Q: What does MS0 give for AuPbBi (P3m1, #156) (+1% biaxial strain parallel to (0001))?
A: The volume is 28.5 Å³ per atom.

Q: What does r²SCAN+D3(BJ) give for C24H15PF6O8S8 (P-1)?
A: The volume is 11.2 Å³ per atom.

Task: estimate the HSE06 result for Sc5SiTe4 (I4/m, #87) (+1.5% biaxial strain parallel to (001)).
Answer: volume 25.0 Å³ per atom

Q: What does optB86b-vdW give for tetragonal CHN (I4mm, #107) (P = 2 GPa)?
A: The volume is 10.8 Å³ per atom.

Task: estimate the r2SCAN result for La2LuSn2 (Immm, #71).
Answer: volume 31.8 Å³ per atom

Q: What does SevenNet-0 (machine-learned potential) give for CaAgBi (P6_3/mmc, #194) (remark: doubtful: it relaxed to a cell whose proportions differ from the given one's by over 8%)?
A: The volume is 27.2 Å³ per atom.

Task: estimate the HSE06+D3 result for ScSiSe3 (R-3, #148).
Answer: volume 24.9 Å³ per atom

Task: estimate the PBEsol result for TaCoSi (P-42m, #111).
Answer: volume 14.8 Å³ per atom

Q: What does r2SCAN give for La4SeS3O4 (Cm, #8) (P = 6 GPa)?
A: The volume is 18.7 Å³ per atom.

Q: What does PBEsol give for RuPt6Ag3 (P3m1, #156)?
A: The volume is 15.3 Å³ per atom.

Q: What does r²SCAN-L give for HfRhIn5 (P4/mmm, #123) (P = 2 GPa)?
A: The volume is 21.4 Å³ per atom.

Task: estimate the r2SCAN result for NbIr2Al (Fm-3m, #225).
Answer: volume 15.3 Å³ per atom